Computed values

Mg5STe4 (space group I-4m2), (100) surface, 9.0 Å film; mBEEF (remark: doubtful: the cells may differ in a second way, such as a distortion that only some of them made, so their differences needn't come from the stated change); electron affinity χ: 3.08 eV
Ba2AgAuAs2 (space group P-6m2, #187), (11-20) face, 9.1 Å film; hybrid DFT (HSE06); electron affinity χ: 2.69 eV
ordered Mg0.2Cd0.8O (space group I4/mmm, #139), (110) face, 4.6 Å film; r²SCAN+D4; electron affinity χ: 4.14 eV
RuPS (space group P21/c, #14), (001) face, 10.8 Å film; HISS; electron affinity χ: 4.72 eV
Ga2AlNP2 (space group I-4m2, #119), (100) face, 5.5 Å film; hybrid DFT (HSE06); electron affinity χ: 4.49 eV
AsSe2, neutral Se vacancy (next to 1 As) in a sheet, 30-atom cell; HISS (remark: doubtful); electron affinity χ: 3.74 eV
PbSn2Te3 (space group Immm, #71), (010) face, 12.7 Å film; DFT (r2SCAN); electron affinity χ: 3.43 eV
MgBe2P2 (space group P-3m1, #164), (10-11) face, 14.0 Å film; SOGGA; electron affinity χ: 3.36 eV
Fr2Tl3I5 (space group C2/m, #12), (010) face, 7.6 Å film; DFT (PBEsol); electron affinity χ: 2.18 eV
FrZnBi (space group P-6m2, #187), (11-20) face, 11.7 Å film; hybrid DFT (HSE06); electron affinity χ: 2.76 eV
Pb2SnS2Te (space group P-3m1, #164), (10-10) face, 11.1 Å film; SCAN+rVV10 (remark: doubtful: the cell's symmetry or starting geometry may have kept it from a lower structure); electron affinity χ: 4.04 eV
Cd3O2Cl2 (space group P21/c, #14), (010) face, 10.1 Å film; DFT-LDA; electron affinity χ: 5.29 eV
KLiS (space group P63/mmc, #194), (11-20) face, 8.3 Å film; DFT-LDA; electron affinity χ: 2.14 eV
2H-CdI2 (space group P-3m1), sheet, 2 layers; DFT-LDA; electron affinity χ: 3.99 eV
ordered CaCuP0.5As0.5 (space group P-6m2, #187), (11-20) face, 8.1 Å film; BEEF-vdW; electron affinity χ: 3.46 eV
Ga2SnI6 (space group R3), sheet, 1 layer; HISS; electron affinity χ: 3.40 eV
wolframite-type scandium niobate (space group P2/c, #13), (010) face, 17.0 Å film; r²SCAN+D3(BJ)-ATM; electron affinity χ: 3.27 eV
Mg2Cd3Se3Te2 (space group R3m), (11-20) surface, 8.8 Å film; DFT (PBEsol); electron affinity χ: 4.02 eV
KMgSbCl6 (space group P312, #149), (11-20) face, 13.4 Å film; SCAN+rVV10; electron affinity χ: 3.38 eV
LiScI4 (space group C2/m, #12), isolated sheet, 2 layers; DFT-LDA; electron affinity χ: 4.86 eV
Na4InBr5 (space group I4/m, #87), (110) face, 13.5 Å film; r²SCAN+rVV10; electron affinity χ: 1.42 eV
Ga2Al5N7 (space group C2/m), (001) surface, 12.8 Å film; r²SCAN+D3(BJ)+SOC; electron affinity χ: 3.10 eV
Y4AlCl5 (space group C2/m, #12), (010) face, 3.7 Å film; DFT (r2SCAN); electron affinity χ: 2.76 eV
Zr2N2O (space group I4/mmm, #139), (101) face, 7.5 Å film; DFT (r2SCAN); electron affinity χ: 2.46 eV